First-principles data

LiMnPO4 (Pna21); HSE06; highest magnetic moment on any atom 4.13 Bohr magnetons; volume magnetization μ<sub>0M</sub> 0.00 T; energy of the lowest non-ferromagnetic order relative to the ferromagnetic state -3 meV per magnetic atom [measured: LiMnPO4 (olivine, Pnma): ordered moment 5.2 μB (for Mn, neutron diffraction)]